First-principles data

1. -1%-strained palladium (111) surface with adsorbed O atoms: BEEF-vdW (Quantum ESPRESSO, free layers: 2, k points: 12, layers: 4) ΔE_ads(O, θ = 1/4 ML) -1.14 eV
2. oxygen adsorbed on Nb(110) after dosing 30 L O2 at 400 K: the mean of r2SCAN and BEEF-vdW (remark: a bulk oxide is more stable) adsorption energy of the last O atoms added -3.55 eV, average oxygen chemisorption energy -4.42 eV
3. Sn hopping along Si⁴⁺-S(for O)-Si⁴⁺ in amorphous SiO2, model B (across 9: Si-O-Si 129°) at -3.9% strain with charge +1: HSE06 (VASP, on a learned potential's structure, spin orbit: False) energy after the jump minus energy before 0.840 eV
4. oxygen adsorbed on +1%-strained W(110) with a subsurface Mo layer: RPA (VASP, free layers: 2, layers: 4) differential O chemisorption energy (1/2 → 1 ML) -3.70 eV
5. oxygen on Mo(110), after 29.4 L of O2 at 400 K: the mean of r2SCAN and BEEF-vdW adsorption energy of the last O atoms added -3.22 eV, average oxygen chemisorption energy -3.90 eV
6. molybdenum Σ5(210) boundary with an interstitial oxygen impurity at site #2: r2SCAN (VASP, on a learned potential's structure, cutoff ev: 450, mesh ang: 32, semicore: True) E_seg per defect -2.30 eV
7. oxygen on a monolayer of Ru on Rh on Ru(0001): the mean of r2SCAN and BEEF-vdW ΔE_ads(O, θ = 1/4 ML) -2.89 eV, E_ads(O) from 1/4 to 1/2 ML -2.46 eV, differential O chemisorption energy (1/2 → 1 ML) -1.77 eV, change in work function at a coverage of 1/4 monolayer 0.24 eV, perpendicular stretch frequency ν⊥ of O adatoms at 1/4 ML 475 cm-1, surface–subsurface layer swap energy with adsorbed O 0.065 eV atom⁻¹
8. a-Ti0.50(Si,Ge)0.50/Si0.5Ge0.5 contact sample 17 with interstitial P in the film (site 3, neighbors: 2 Ti, 2 Ge, 2 Si): HSE06 (VASP, unrelaxed, k points: 2) bulk-to-site segregation energy -0.36 eV, ΔSBH for electrons 0.009 eV
9. oxygen on a monolayer of Rh on Ir(111), after 3 L of O2 at 600 K: the mean of r2SCAN and BEEF-vdW adsorption energy of the last O atoms added -1.97 eV, average oxygen chemisorption energy -1.98 eV
10. As_Si at the a-Ni0.50Si0.50/Si contact (plane 3, site 3, 4 Si neighbours, sample 4): r²SCAN ΔV (doped − undoped) 2.38 Å^3, energy change remaining after removal of the dopant 0.00042 eV, magnitude of the residual volume change ΔV_res after dopant removal 0.32 Å^3
11. -3%-strained titanium (0001) surface with adsorbed O atoms: r2SCAN (our DFT code, free layers: 2, k points: 12, layers: 4) ΔE_ads(O, θ = 1/4 ML) -6.34 eV, change in work function at a coverage of 1/4 monolayer -0.28 eV
12. P-doped a-Ti0.50Si0.50/Si contact sample 11 (dopant on Si site 3, layer 1, coordination: 6 Ti + 2 Si): HSE06 (VASP, unrelaxed, k points: 2, spin: True) bulk-to-site segregation energy -0.96 eV, ΔSBH for electrons -0.075 eV